Calculated properties

| compound | space group | system | method | result |
|---|---|---|---|---|
| CoFe6Mn | P4/mmm, tetragonal | (111) face | r2SCAN | surface energy 2.5 J/m2 |
| RhTl | Pm-3m, cubic | - | r²SCAN+rVV10 | net moment 0.0 μB/atom |
| Ag2O4V | R-3m, rhombohedral | without spin polarization | r2SCAN | volume 13 Å³/atom |
| InRbTe2 | I4/mcm, tetragonal | - | r²SCAN+rVV10 | bulk modulus 21 GPa |